DFT results

HSE gives the (F(O)–H(i)) defect complex in ZrSiO4 (zirconium(IV) silicate) (I4_1/amd, tetragonal) (charge -1, spin 1/2, about C1 symmetry, nucleus: H with 1 Si at 1.46 Å, part of the defect, 2.7 Å from the atom with the most spin) an isotropic ¹H HFCC a_iso of -8.11 MHz, a ¹H anisotropic hyperfine constant b (A∥ = a + 2b) of 6.25 MHz, a Voronoi spin population of the atom of 0.048 electrons, an integrated s spin density inside the atomic PAW sphere of -0.002 electrons and a site-projected net spin of p character (PAW sphere) of 0.001 electrons.
DD-PBE0 on HSE06 geometries gives the (C(B)–H(i)) defect complex in cubic boron nitride (charge -1, spin 1/2, about Cs symmetry, nucleus: H with 1 C at 1.03 Å, part of the defect, 1.03 Å from the atom with the most spin) (remark: this charge is never the stable one) an isotropic ¹H HFCC a_iso of -8.48 MHz, a ¹H anisotropic hyperfine constant b (A∥ = a + 2b) of 18.8 MHz and a Voronoi spin population of the atom of 0.012 electrons.